## ZrCuSn (P-6m2)
PBEsol results
cell volume per atom: 18.4 Å³/atom

## Be2SnSiSb4 (I-4)
PBEsol0 results
cell volume per atom: 25.5 Å³/atom

## ordered Mg0.25Cd0.25Zn0.5Te (P3m1)
r²SCAN results
cell volume per atom: 31.5 Å³/atom

## VS2N3Cl2 (P-1)
r2SCAN+D3(BJ) results
cell volume per atom: 18.1 Å³/atom

## ordered ScSbSe0.5S2.5 (Pm)
BEEF-vdW results
cell volume per atom: 25.6 Å³/atom

## BaRh2In (R-3m)
SevenNet-0 (machine-learned potential) results
cell volume per atom: 25.7 Å³/atom

## Hf2FePtSb2 (I-42d)
PBEsol results
cell volume per atom: 19.5 Å³/atom

## YLu3Sc4In4O2 (Amm2)
PBEsol results
remark: doubtful: it relaxed to a cell whose proportions differ from the given one's by over 8%
cell volume per atom: 21.1 Å³/atom

## Rh3Co4 (Imm2)
PBEsol results
cell volume per atom: 11.9 Å³/atom

## CuSe2Cl (P21/c)
rVV10 results
cell volume per atom: 24.3 Å³/atom

## CdAt2 (C2/m)
LDA results
cell volume per atom: 37.1 Å³/atom

## ordered In0.2Al0.8Sb (I-4)
PET-OMat-S (machine-learned potential) results
cell volume per atom: 31.4 Å³/atom